B3 aluminum antimonide, P at the Sb position, neutral charge state
functional: DFT (r2SCAN)
P self-force constant (same in all directions): 9.4 eV/Å²

c-indium sesquioxide, P at the In position, In site with C2 symmetry, charge state +2
functional: DFT (PBEsol)
smallest eigenvalue of the on-site force-constant matrix of P: 40.7 eV/Å²
intermediate principal on-site spring constant k_mid of phosphorus: 44.4 eV/Å²
on-site force constant of P along the stiffest direction: 56.2 eV/Å²

cubic aluminium phosphide
functional: hybrid DFT (HSE06)
P self-force constant (same in all directions): 12.7 eV/Å²

rhombohedral indium gallium zinc oxide (space group R3m, No. 160), P at the Zn position, ordered cell, defect charge +3
functional: hybrid DFT (HSE06)
remark: its small supercell probably lowers the symmetry
smallest eigenvalue of the on-site force-constant matrix of P: 50.6 eV/Å²
intermediate principal on-site spring constant k_mid of phosphorus: 61.5 eV/Å²
on-site force constant of P along the stiffest direction: 61.9 eV/Å²

wurtzite AlN (space group P63mc), P on N's site, charge +1, 1 unpaired electron
functional: DFT (r2SCAN)
smallest eigenvalue of the on-site force-constant matrix of P: 13.2 eV/Å²
intermediate principal on-site spring constant k_mid of phosphorus: 19.9 eV/Å²
on-site force constant of P along the stiffest direction: 19.9 eV/Å²

rocksalt magnesia, P at the O position, neutral charge state with 1 unpaired electron
functional: DFT (PBEsol)
remark: sensitive to a small gap between the defect's levels
smallest eigenvalue of the on-site force-constant matrix of P: 16.8 eV/Å²
intermediate principal on-site spring constant k_mid of phosphorus: 20.7 eV/Å²
on-site force constant of P along the stiffest direction: 20.7 eV/Å²

corundum (aluminium oxide), P at the Al position, neutral charge state
functional: DFT (PBEsol)
smallest eigenvalue of the on-site force-constant matrix of P: 18.6 eV/Å²
intermediate principal on-site spring constant k_mid of phosphorus: 18.6 eV/Å²
on-site force constant of P along the stiffest direction: 20.3 eV/Å²

rutile stannic oxide (space group P4_2/mnm, No. 136), P at the O position, q = +5, P displaced from the lattice site on relaxation, similar to a vacancy–interstitial complex
functional: DFT (r2SCAN)
remark: its structure depends on the supercell's size
smallest eigenvalue of the on-site force-constant matrix of P: 23.9 eV/Å²
intermediate principal on-site spring constant k_mid of phosphorus: 33.2 eV/Å²
on-site force constant of P along the stiffest direction: 36.4 eV/Å²

zincblende silicon carbide, P at the C position, charge state +1
functional: hybrid DFT (HSE06)
P self-force constant (same in all directions): 26.8 eV/Å²

cubic aluminum arsenide, P at the Al position, charge state +2
functional: DFT (r2SCAN)
P self-force constant (same in all directions): 11.3 eV/Å²

zincblende gallium(III) phosphide (space group F-43m, No. 216)
functional: hybrid DFT (HSE06)
P self-force constant (same in all directions): 13.5 eV/Å²

β-silicon nitride, P at the Si position, q = -1, P displaced from the lattice site on relaxation, similar to a vacancy–interstitial complex
functional: hybrid DFT (HSE06)
remark: its small supercell probably lowers the symmetry
smallest eigenvalue of the on-site force-constant matrix of P: 20.3 eV/Å²
intermediate principal on-site spring constant k_mid of phosphorus: 23.9 eV/Å²
on-site force constant of P along the stiffest direction: 33.6 eV/Å²

alpha-gallia, P at the Ga position, charge state +2
functional: hybrid DFT (HSE06)
smallest eigenvalue of the on-site force-constant matrix of P: 31.1 eV/Å²
intermediate principal on-site spring constant k_mid of phosphorus: 35.0 eV/Å²
on-site force constant of P along the stiffest direction: 35.0 eV/Å²

cubic BAs (space group F-43m), interstitial P, charge -1
functional: hybrid DFT (HSE06)
remark: from a small supercell, whose images affect the defect strongly
smallest eigenvalue of the on-site force-constant matrix of P: 10.1 eV/Å²
intermediate principal on-site spring constant k_mid of phosphorus: 24.2 eV/Å²
on-site force constant of P along the stiffest direction: 31.8 eV/Å²